Calculated properties

- ordered CuI0.25Cl0.75 [P-43m]: LDA bulk modulus K 63 GPa